DFT results

SnSi3S8 in C2, +5.4% shear strain between [010] and [001] / r²SCAN / average electron effective mass 0.66 m_0
W2Se3Te in Imm2, under biaxial strain of -3.6% in the (010) plane, other dimensions fixed / PBE+D3(BJ) / reciprocal of the direction-averaged inverse hole effective mass 0.872 m_0 / energy relative to the unstrained structure 40.42 meV atom⁻¹ / ⟨σ∥⟩ (tension positive) -9.187 GPa
Cd2SSe in R3m, -2% (0001) biaxial strain / Stillinger-Weber (force field) / energy relative to the unstrained structure 8.499 meV atom⁻¹ / ⟨σ∥⟩ (tension positive) -2.663 GPa
Sr4VTaO8 in Cmmm / PBE+U / ΔEf -3.23 eV/atom